Simulation summary

Task: estimate the r²SCAN result for AgLaSn (Pnma).
Answer: tin 5s occupation number per atom 1.4, centre of gravity of the occupied Sn 5s states with respect to the Fermi energy -7.51 eV, tin 5p occupation number per atom 3.2 and centre of gravity of the occupied Sn 5p states with respect to the Fermi energy -2.02 eV